First-principles data

Compound; Space group; Case; Functional; Result
In2HfO5; Pnma; -; TASK; theoretical excess of the least direct gap over the band gap in TASK 0.08 eV
Ca3La2Ge3O12; Ia-3d; -; r²SCAN; "shear modulus 27 GPa; Young's modulus 74 GPa"
Cs2Mg2W3O12; P213; -; r²SCAN; bulk modulus 44 GPa
cubic perovskite BaMoO3; -; bands: r2scan, kelvin: 600; r²SCAN+DMFT on the frontier bands at 600 K, paramagnetic; paramagnet's gap by DMFT on the frontier bands 0.0 eV
YCu4Si3; P4/mmm; -; r²SCAN; "density 5.96 g/cm³; energy above competing phases 38 meV/atom; cohesive energy 4.59 eV/atom; states at Fermi level 0.29 per eV per atom"
NbPdSi; Pnma; (001) surface; r²SCAN; surface energy 2.4 J/m2
Zn3In2S6; P3m1; -; r²SCAN+rVV10; net magnetic moment 0.0 μB/atom
cubic perovskite BaSiO3; -; -; r²SCAN; volume 11 Å³/atom